Simulation summary

K$_2$OsZnC$_6$N$_6$ (Fm$\bar{3}$m) by TASK -> median energy of the optical transitions 8.906 eV
CdBiO$_2$I (I4mm) by mBJ -> median energy of the optical transitions 6.333 eV
KYS$_2$ (P$\bar{3}$m1), fixed KBiS$_2$ cell by r2SCAN -> median energy of the optical transitions 6.503 eV
RbLiO (F$\bar{4}$3m) by HSE06+BSE -> median energy of the optical transitions 5.088 eV
NaCuAl2O4 (R-3m), 1 + 1 superlattice by WC -> median energy of the optical transitions 9.576 eV
CuAlO$_2$ (cuprous aluminate) (R$\bar{3}$m) by LAK -> median energy of the optical transitions 7.679 eV
Ba$_2$AuAlO$_4$ (P4/mmm) by HSE06+BSE -> median energy of the optical transitions 7.427 eV
YAgF$_4$ (P4/mmm) by r2SCAN -> median energy of the optical transitions 12.14 eV
YBiO$_2$F$_2$ (P$\bar{4}$m2) by TM -> median energy of the optical transitions 6.833 eV
BaSn$_2$S$_3$ (I4/mmm) by PBEsol -> median energy of the optical transitions 2.195 eV
Sr$_3$Lu$_2$O$_5$Te (P4/mmm) by r2SCAN -> median energy of the optical transitions 6.800 eV
AlSb2O4Br (P4/mmm) by r2SCAN+D4 -> median energy of the optical transitions 6.150 eV
SrMg$_2$Sb$_2$ (I4/mmm) by SCAN -> median energy of the optical transitions 3.311 eV
BiTaO$_4$ (bismuth tantalate) (C2) by HSE06+BSE -> median energy of the optical transitions 5.851 eV
NaIO$_3$ (sodium iodate) (Pmn2$_1$) by HLE17 -> median energy of the optical transitions 6.180 eV